First-principles data

- bare AlN(10-10) surface, surface Al atom (bonded to 3 N, and to F of the adsorbate; 0.1 Å above the adsorbate-free surface's top heavy atom; Al-N 1.88 to 1.92 Å, Al-adsorbate F 1.68 Å; one of 2 alike) beside reacted SF6 (split into F3S (on N) and 3 × F (on Al)), coverage 1.08 × 10¹⁴ cm⁻²: r2SCAN ΔSCF on r2SCAN+rVV10 geometries (remark: its lab check passed, but had no case like this; its calibration, in a metal, may not carry over; other products may be lower) Al 2p3/2 binding energy (referenced to the vacuum level of the adsorbate-free surface, calibrated to one measured line) 78.38 eV